Simulation summary

InAsS2Se2 [No. 5]; r2SCAN meta-GGA; me* 0.74 m₀
Al3PAsSb [No. 20]; r²SCAN+D3(BJ) (remark: doubtful); me* 0.31 m₀
Cs3BiTe3 (cesium bismuth telluride) [No. 160]; TASK; me* 0.60 m₀
SrAsH [No. 11]; DFT-LDA; me* 0.40 m₀
BaSrMgSi2O7 [No. 4]; DFT (PBEsol); me* 0.44 m₀
Lu2SiGeO7 [No. 8]; DFT-LDA; me* 0.43 m₀
ScInS2 [P63/mmc]; r2SCAN meta-GGA; me* 0.41 m₀
Sn2BO3Br [No. 150]; LAK; me* 0.77 m₀
TaRuFeAl [F-43m]; HSE06 hybrid DFT; me* 0.24 m₀
ordered GeS0.375Se0.375Te0.25 [No. 8]; r²SCAN+SOC; me* 0.25 m₀
ordered HfS0.5Se1.5 [No. 10]; rVV10; me* 0.46 m₀
In3Al2P4Sb [R3m]; r²SCAN+D4; me* 0.12 m₀